Calculated properties

| crystal | case | theory | remark | result |
|---|---|---|---|---|
| non-crystalline In-Ga oxide of metal composition In:Ga = 1:1 | In atom (bonded to 5 O; 3.07 Å from the defect) (the lower in coupling of 2 such) at interstitial H (charge -1; as H on metal; nearest metals Ga at 1.7 Å, Ga at 2.0 Å, In at 3.1 Å, In at 3.1 Å and In at 3.3 Å) | r²SCAN | such values missed their lab check, which had only other elements; a learned potential made the glass; usually not the lowest form at this charge | quadrupole coupling constant C_Q of ¹¹⁵In -262 MHz; electric-field-gradient (EFG) asymmetry η 0.84 |
| non-crystalline Ga-Zn oxide of metal composition Ga:Zn = 1:1 | Zn atom (bonded to 5 O at 1.95 to 2.30 Å), defect-free quenched configuration #4 | r2SCAN with semicore states | such values missed their lab check; a learned potential made the glass | C_Q (e²qQ/h) of ⁶⁷Zn 33.2 MHz |